Calculated properties

At the r2SCAN level, MgPtBe4 (space group F-43m, #216) shows a bulk modulus K of 148 GPa.

At the r2SCAN+U level, Cu2Pt2O3 (space group I41/amd, #141) shows a magnetic moment per atom of 0.0 μB per atom.

At the Boltzmann equation in r2SCAN level, GdLu3O6 (space group Pm) (remark: without scattering by spins) shows a max-to-min anisotropy ratio of the phonon thermal conductivity at room temperature from r²SCAN BTE calculations of 1.41, a smallest principal value of the lattice thermal conductivity tensor at room temperature calculated with the r²SCAN functional of 4.40 W m-1 K-1 and a mean κ_lat at room temperature obtained by solving the phonon Boltzmann equation with r2SCAN force constants of 5.01 W m-1 K-1.

According to r2SCAN, BeGeN2 (space group P-42c) has an E_f of -0.8 eV atom⁻¹.

At the r2SCAN level, CsGa3Se5 (space group P21/c, #14) shows an ε_elec from r2SCAN of 5.12.

At the HSE06 level, Y2O3 (space group R-3c) (temperature: 300) shows a HSE06 BTE lattice thermal conductivity κ_L in the best-conducting direction at room temperature of 13.36 W m-1 K-1, a direction-averaged LTC in the isotopically pure limit at room temperature (phonon BTE at the HSE06 level) of 13.07 W m-1 K-1, a proportion of heat-carrying phonon scattering due to 4-phonon interactions at room temperature (Peierls-Boltzmann equation, HSE06 hybrid functional) of 3.3 %, a phonon mean free path at 50% cumulative lattice thermal conductivity at room temperature (BTE, HSE06) of 94.9 nm, a κ_L along a at room temperature (HSE06, BTE) of 13.36 W m-1 K-1 and a HSE06-BTE κ_l ∥ b at room temperature of 13.36 W m-1 K-1. Measurements on Y2O3 (Ia-3) find a thermal conductivity of 13.5 W/(m K) (approximate value).

At the r2SCAN level, ordered Mg0.5Cd0.5Te2 (space group R-3, #148) (temperature: 900, doping: 19) shows a N_v*K* (n-type, 10¹⁹ cm⁻³, 900 K) of 0.8, a best-to-worst-axis S²σ ratio at 900 K, at the electron concentration that maximises the best-axis S²σ of 1.0, a hole Fermi-surface complexity factor (carrier density 10¹⁹ cm⁻³, T = 900 K) of 3.2 and a p-type PF_best/PF_worst at 900 K and the optimal doping for the best axis of 1.0.

According to r2SCAN, Cu7SnS8 (space group F-43m, #216) has a shear modulus of elasticity of 23 GPa and a modulus of elasticity in tension of 63 GPa.